Simulation summary

formula	symmetry	system	method	remark	result
NiCu2Sn4	C2/m	-	HSE12	-	density of states within about 0.2 eV of the Fermi level 0.248 states/eV per atom
Li$_2$ScMnS$_4$	P2/m, monoclinic	Ti incorporated on the Sc sublattice (Ti$_{Sc}$), 1 in every 4 substituted	PET-OMat-S (machine-learned potential)	-	substitution energy 1.15 eV
ScPdNi$_4$	F$\bar{4}$3m, cubic	-	GGA-PBEsol	-	density of states within about 0.4 eV of the Fermi level 1.285 states/eV per atom
(010)-oriented Sn$_5$GeSe$_6$ surface	C2/m, monoclinic	12.5 Å thick layer	BEEF-vdW	doubtful: it includes the strain energy of another functional's geometry	surface energy 0.18 J/m2
SrScP	P4/nmm, tetragonal	S incorporated on the P sublattice (S$_{P}$), 1 in every 8 substituted	HSE	-	substitution energy -0.54 eV
VPdNi$_4$	F$\bar{4}$3m, cubic	neutral interstitial N atom (N$_{i}$), simulation box of 24 atoms	r²SCAN+SOC	-	density of states within about 0.4 eV of the Fermi level 0.963 states/eV per atom
Hf$_2$ZrRhAu$_2$Al$_3$	Amm2, orthorhombic	Ti incorporated on the Zr sublattice (Ti$_{Zr}$), 1 in every 4 substituted	r²SCAN	-	substitution energy 0.65 eV
(11$\bar{2}$0)-oriented Au$_2$AgZn surface	R$\bar{3}$m, rhombohedral	8.6 Å thick layer	GGA-PBEsol	-	computed band gap 0.00 eV
CoPt8	I4/mmm	-	vdW-DF2	-	density of states within about 0.2 eV of the Fermi level 1.293 states/eV per atom; spin polarisation near the Fermi level -26.75 %; largest spin moment on one atom 1.943 μB
two-layer pseudowollastonite (CaSiO$_3$)	C2/c, monoclinic	Pb incorporated on the Si sublattice (Pb$_{Si}$) (site 1 of 2), 1 in every 6 substituted	DD-PBE0	-	computed widest gap near the Fermi level 6.261 eV; computed gap between filled and empty levels 6.261 eV
(100)-oriented AuCu$_3$In surface	Imma, orthorhombic	8.2 Å thick layer	r²SCAN+SOC	-	density of states within about 0.2 eV of the Fermi level 0.316 states/eV per atom
In2GaAl3P6	C2	neutral Al-on-In antisite (site 1 of 2), 36-atom cell	r²SCAN	-	mean outward shift of the defect site's first shell of neighbours -0.135 Å; largest shift of a host atom 0.142 Å
Ba$_2$PtZn$_2$	C2/m, monoclinic	Au incorporated on the Pt sublattice (Au$_{Pt}$), 1 in every 6 substituted	PET-OMat-S (machine-learned potential)	-	substitution energy 0.33 eV
Zr$_2$FePtSb$_2$	I$\bar{4}$2d, tetragonal	Mn incorporated on the Fe sublattice (Mn$_{Fe}$), 1 in every 4 substituted	BLYP	-	computed widest gap near the Fermi level 0.634 eV; computed gap between filled and empty levels 0.000 eV
In$_2$TeSe	P2/m, monoclinic	-	vdW-DF2	-	shear modulus (Hill average) 6.96 GPa; Young's modulus (Hill average) 18.51 GPa; highest zone-centre vibration of the computed cell 182.5 cm⁻¹; Poisson's ratio (Hill average) 0.330
YVOSe$_2$	C2/m, monoclinic	neutral Se-site vacancy (v$_{Se}$) (3-fold site), simulation box of 30 atoms	PBEsol+DMFT	-	largest lasting moment of a d shell in the paramagnet 2.694 μB; largest instantaneous moment of a d shell 2.882 μB